DFT results

[transition-state theory on RPBE//r2SCAN+rVV10] Si(111) whose top-layer Si atoms each carry one H, etch step (*Si)Ge(OH)3 → *Si(OH) + Ge(OH)2(g) (Ge(OH)2 leaving), 1.15 nm² cell (remark: r2SCAN+rVV10 missed its lab check on barriers): log10 of the rate constant of crossing the barrier in s⁻¹ (25 °C) = -4.4, log10 of the rate constant of crossing the barrier in s⁻¹ (250 °C) = 2.8, log10 of the rate constant of crossing the barrier in s⁻¹ (600 °C) = 6.6
[transition-state theory on RPBE//r2SCAN+rVV10] hydroxylated α-cristobalite SiO₂(101) with 4.9 single silanols per nm², reaction O-HfCl3* + H2O → O-HfCl2(OH)* + HCl (co-reactant's ligand exchange; following O-H* + HfCl4 → O-HfCl3* + HCl; the grafted Hf is bonded to one O and one OH of the surface), 1.63 nm² cell (remark: r2SCAN+rVV10 missed its lab check on barriers; the products lie above the transition state): log10 of the rate constant of crossing the barrier in s⁻¹ (from the adsorbed state, 400 °C) = 8.0